DFT results

Re2BaO8 in #164; r2SCAN+rVV10; energy of formation -2.2 eV per atom
C12H14N4O5 in #2; r2SCAN+rVV10; distance to the next valence band 0.00 eV
Au3Ba6O in #36; DFT-r2SCAN; field gradient Vzz (O) 0.30 ×10²¹ V/m²; field gradient's asymmetry (O) 0.56; quadrupole coupling size (O) 0.189 MHz; highest NQR line (O) 0.054 MHz
Al2Pt2PdZr3Mg in #38; DFT-r2SCAN; elastic constant (C44) 58.9 GPa; elastic constant (C55) 79.6 GPa; elastic constant (C66) 84.9 GPa
BaZnTeO3Cl2 in #62; DFT-r2SCAN; hole mass (along c) 7.8 m_e; hole mass (along b) 9.3 m_e; hole mass (along a) 12 m_e
Pt2CrAl in P4/mmm; DFT-r2SCAN; plasma frequency 1.57 eV; rms Fermi velocity 2.31 ×10⁵ m/s; resistivity times mean free path 54.3 ×10⁻¹⁶ Ω m²; lowest plasma frequency 1.54 eV; highest plasma frequency 1.61 eV; resistivity times mean free path along best axis 53.6 ×10⁻¹⁶ Ω m²
ZnRh2V in #47; DFT-r2SCAN; nearest neighbours (V–Rh) 2.57 Å; nearest neighbours (Rh–Zn) 2.61 Å
Mg3Ag2In3 in R32; DFT-r2SCAN; interband ε2 (0.5 eV) 126; interband ε2 (0.75 eV) 99; interband ε2 (1 eV) 68; interband ε2 (1.25 eV) 40; interband ε2 (1.5 eV) 32; interband ε2 (2 eV) 32